| formula | method | remark | result |
|---|---|---|---|
| amorphous La0.8Si0.2O1.37N0.15/4H-SiC | r²SCAN with hybrid band edges | a learned potential made the glass; this method failed a lab check: barrier for electrons | electron barrier 0.767 eV |
| C49 zirconium disilicide (010)/monoclinic alumina(100) interface | r²SCAN+rVV10 with HSE06 band edges | this method failed a lab check: a barrier's change between two metals on one substrate | electron barrier 1.65 eV; hole barrier 4.99 eV |
| ScSi on InAlP2(110) | r²SCAN with HSE06 band edges | this method failed a lab check: a barrier's change between two contacts on one III–V crystal; this method failed a lab check: a barrier's change between two nitrides or other such compounds on Si or Ge | electron barrier 1.04 eV; hole barrier 1.19 eV |
| sodium/beryllium telluride (110) Schottky contact | r²SCAN with HSE06 band edges | this method failed a lab check: a barrier's change between two contacts on one III–V crystal; this method failed a lab check: a barrier's change between two nitrides or other such compounds on Si or Ge | electron barrier 0.419 eV; hole barrier 1.99 eV |
| cubic HfRu(110)/rhombohedral Ga7Te10(01-12) interface | r²SCAN+rVV10 with HSE06 band edges | this method failed a lab check: a barrier's change between two metals on one substrate | electron barrier 0.776 eV; hole barrier 0.711 eV |
| hexagonal vanadium aluminum carbide (0001)/monoclinic titanium trisulfide (001) interface | r²SCAN+rVV10 with HSE06 band edges | this method failed a lab check: a barrier's change between two metals on one substrate | electron barrier 0.0576 eV; hole barrier 1.03 eV |
| Ru2Si/indium phosphide (110) Schottky contact | r²SCAN with HSE06 band edges | this method failed a lab check: a barrier's change between two contacts on one III–V crystal; this method failed a lab check: a barrier's change between two nitrides or other such compounds on Si or Ge | electron barrier 0.185 eV; hole barrier 1.15 eV |
| fcc aluminum(110)/orthorhombic germanium difluoride (011) interface, coincidence cell 3 | r²SCAN+rVV10 with HSE06 band edges | this method failed a lab check: a barrier's change between two metals on one substrate | electron barrier 2.24 eV; hole barrier 2.90 eV |
| cobalt monosilicide/InAlP2(001) Schottky contact | r²SCAN with HSE06 band edges | this method failed a lab check: a barrier's change between two contacts on one III–V crystal; this method failed a lab check: a barrier's change between two nitrides or other such compounds on Si or Ge | electron barrier 1.24 eV; hole barrier 0.990 eV |
| hexagonal LaCu2(0001)/monoclinic yttrium tantalate (001) interface | r²SCAN+rVV10 with HSE06 band edges | this method failed a lab check: a barrier's change between two metals on one substrate | electron barrier 0.732 eV; hole barrier 4.90 eV |
| tetragonal CoPt(100)/cubic aluminum phosphide (110) interface | r²SCAN+rVV10 with HSE06 band edges | this method failed a lab check: a barrier's change between two metals on one substrate | electron barrier 1.01 eV; hole barrier 1.25 eV |
| monolayer PdS2 on Ag(110) | r²SCAN+rVV10 with HSE06 band edges | this method failed a lab check: a barrier's change between two contacts, against spectra | electron barrier 0.458 eV; hole barrier 1.78 eV |